First-principles data

crystal; case; functional; remark; shortest bond from adsorbate F to surface W [Å]
W(110) with adsorbed WF6 and no other surface species or termination layer; associative (non-dissociative) adsorption at 0.88 nm⁻²; vdW-DF2; at best metastable, as a reacted form is lower in r2SCAN+rVV10; 2.16